Calculated properties

When the fourth transition state in the aqueous cleavage of the Si-N bond of Si(NH2)F2-N(SiH3)2 (a cluster model of silicon nitride) by HF2⁻ with NH4⁺ (3 further explicit waters, etchant at 1 mol/L, its parts already together, associative path; at this point: H transfer) is calculated with B3LYP-D4/C-PCM, the r(Si–N_leaving) is 1.896 Å and the unsigned wavenumber of the imaginary mode is 1094 cm⁻¹.